First-principles data

A scandium–magnesium defect pair (ScHf–MgHf) in ferroelectric orthorhombic HfO2 (charge 0, spin 1/2, about C1 symmetry, nucleus: O with 2 Hf at 2.12 to 2.16 Å and 1 Mg at 2.43 Å, with the most spin) was studied in DD-PBE0 on HSE06 geometries (remark: a lower, rearranged state exists; the electron may be partly the host's own), where its ¹⁷O hyperfine coupling (A_xx + A_yy + A_zz)/3 equals -41.4 MHz, its axial component of the ¹⁷O hyperfine tensor, (A∥ − A_iso)/2 equals -118 MHz, its eQV_zz/h at the ¹⁷O nucleus equals -13.6 MHz and its integrated spin magnetization in the atom's Voronoi volume equals 0.781 electrons.